Simulation summary

Q: What does RPBE give for a S substitutional on N (S(N)) (next to 4 Mo and 2 W) in ordered W0.5Mo0.5N [Pmm2] (S doping level: 25%)?
A: The DOS near EF (about ±0.4 eV) is 0.556 states/eV per atom.

Task: estimate the rev-vdW-DF2 result for an In substitutional on Nb (In(Nb)) (site 2 of 2) in niobium tungsten molybdenum sulfide (Nb2WMoS8) [Pmm2] (1 in every 4 substituted) (remark: doubtful: the cells may differ in a second way, such as a distortion that only some of them made, so their differences needn't come from the stated change).
Answer: DOS near EF (about ±0.4 eV) 0.292 states/eV per atom

Q: What does DFT-r2SCAN give for an O substitutional on N (O(N)) (site 1 of 2) in CHf4N3 [R-3m] (1 in every 12 substituted)?
A: The DOS near EF (about ±0.4 eV) is 0.239 states/eV per atom.

Q: What does DFT-PBEsol give for a Ga substitutional on Si (Ga(Si)) (10-fold site) in zirconium titanium nickel silicide (Zr2TiNiSi4) [Pm] (Ga doping level: 25%)?
A: The DOS near EF (about ±0.4 eV) is 0.548 states/eV per atom.

Q: What does DFT-PBEsol give for a neutral C vacancy in Ge3C [P-6m2] (32-atom cell)?
A: The DOS near EF (about ±0.4 eV) is 0.197 states/eV per atom.

Task: estimate the DFT-PBE result for a neutral vacant Zr site (Va(Zr)) in ordered Hf0.5Zr0.5N [P-6m2] (36-atom supercell).
Answer: DOS near EF (about ±0.4 eV) 0.254 states/eV per atom

Task: estimate the LAK result for a Cl substitutional on O (Cl(O)) in rutile O2Ru (1 in every 16 substituted).
Answer: DOS near EF (about ±0.4 eV) 0.556 states/eV per atom

Task: estimate the DFT-PBE result for a Cd substitutional on Ga (Cd(Ga)) in GaBi intermetallic [P4/nmm] (Cd doping level: 6.25%).
Answer: DOS near EF (about ±0.4 eV) 0.412 states/eV per atom

Q: What does r2SCAN+D3(BJ) give for a neutral vacant S site (Va(S)) (site 4 of 4) in tantalum tungsten sulfide (TaW3S8) [Pmm2] (24-atom supercell)?
A: The DOS near EF (about ±0.4 eV) is 0.135 states/eV per atom.

Q: What does DFT-PBEsol give for AsBaPRh2 [I4mm]?
A: The DOS near EF (about ±0.4 eV) is 0.595 states/eV per atom.

Task: estimate the DFT-r2SCAN result for a Se substitutional on P (Se(P)) in AsNbP [C2/m] (1 in every 12 substituted).
Answer: DOS near EF (about ±0.4 eV) 0.149 states/eV per atom

Task: estimate the TPSS result for N substituting for C in Zr2AlC MAX phase [P63/mmc] (1 in 8).
Answer: DOS near EF (about ±0.4 eV) 0.368 states/eV per atom

Q: What does GFN1-xTB (tight binding) give for a neutral vacant Se site (Va(Se)) in SSeZr [P-6m2] (24-atom supercell) (remark: doubtful: it relaxed to a cell whose proportions differ from the given one's by over 8%)?
A: The DOS near EF (about ±0.4 eV) is 0.652 states/eV per atom.

Task: estimate the DFT-PBE result for ordered NiGe0.5Si0.5 [Pmc21].
Answer: DOS near EF (about ±0.4 eV) 0.290 states/eV per atom

Task: estimate the DFT-PBEsol result for a neutral vacant Ti site (Va(Ti)) in ε-H2Ti [I4/mmm] (+1.6% biaxial strain in the (001) plane, 24-atom supercell) (remark: doubtful: the average over energy may be far from the value at the Fermi level itself, and can even change the other way).
Answer: DOS near EF (about ±0.4 eV) 0.319 states/eV per atom

Task: estimate the DFT-PBEsol result for tantalum tungsten molybdenum carbide (TaW2Mo2C5) [P3m1].
Answer: DOS near EF (about ±0.4 eV) 0.296 states/eV per atom